First-principles data

Task: estimate the HSE06 result for I-42d CuAlTe2(001) on P-4m2 AlInAs2(001) [zincblende (100)], fit 4 (remark: not checked against measurements).
Answer: valence-band offset (CuAlTe2 minus AlInAs2) 0.57 eV and conduction-band offset (CuAlTe2 minus AlInAs2) 1.27 eV

Q: What does r²SCAN+rVV10 with dielectric-dependent hybrid r²SCAN band edges give for CdGeAs2 (110) on an AgGaSe2 (110) substrate, fit 3 (remark: this method missed its lab check)?
A: The valence-band offset (CdGeAs2 minus AgGaSe2) is 0.79 eV and the conduction-band offset (CdGeAs2 minus AgGaSe2) is -0.36 eV.